First-principles data

4H-silicon carbide (#186), vanadium substituting for silicon adjacent to fluorine at an interstitial site, 4H polytype, charge -2, spin 1, on the hexagonal site of Si, about Cs symmetry, nucleus: Si with 4 C at 1.82 to 1.90 Å, 3.11 Å from the atom with the most spin, mean of 2 alike | r²SCAN on HSE06 geometries (remark: the isotropic part lacks core polarization) | isotropic HFCC of ²⁹Si: -14.2 MHz | axial component b of the ²⁹Si hyperfine tensor (A∥ = a + 2b): -0.64 MHz